Calculated properties

crystal  case  method  remark  result
β-Si3N4(0001) with 6.0 NH2 and 6.0 NH per nm²  surface N atom (bonded to 2 H and Si, and to Hf of the adsorbate; level with the adsorbate-free surface's top heavy atom) beside intact adsorbed HfF4, coverage 0.67 per nm²  r2SCAN ΔSCF on r2SCAN+rVV10 geometries  its lab check passed, but had no case like this  core-level N 1s binding energy (from the vacuum level of the adsorbate-free surface, calibrated to one measured line) 403.23 eV; core-level N 1s binding-energy shift (relative to the substrate's own line) 2.81 eV; initial-state part of the N 1s shift (relative to the substrate's own line) 2.01 eV; final-state (screening) part of the N 1s shift (relative to the substrate's own line) 0.80 eV
α-cristobalite SiO$_{2}$(101) surface with 4.9 single silanol groups per nm²  N atom (in C8H19HfN2; bonded to 2 C and Hf; accepting an H bond from O) of the adsorbed product of the step O-Hf(NEt2)3* → O-Hf(NEt2)(NEtCHMe)* + HNEt2 (earlier: Hf(NEt2)4 binds at O-H and loses NEt2 as HNEt2), coverage 0.61 per nm²  r2SCAN ΔSCF on r2SCAN+rVV10 geometries  its lab check passed, but had no case like this; the product may have lower forms  core-level N 1s binding energy (from the vacuum level of the adsorbate-free surface, calibrated to one measured line) 402.95 eV